First-principles data

r2SCAN run on BiNbO4 [C2] finished: strong-absorption edge at α = 10 × 10⁴ cm⁻¹ = 3.908 eV, R(589 nm) = 17.27 %, refractive index at 589 nm = 2.422, extinction coefficient at 589 nm = 0.000, refractive index at 193 nm = 1.943, extinction coefficient at 193 nm = 1.426
MACE-MPA-0 (machine-learned potential) run on Zr3V2NbN6 [P3m1] finished: compression modulus = 241 GPa
LDA run on K2AgOBr [P4/mmm] finished: ΔHf = -1.4 eV/atom
PET-OMat-S (machine-learned potential) run on MoIrGeSi [P4mm] finished: compression modulus = 204 GPa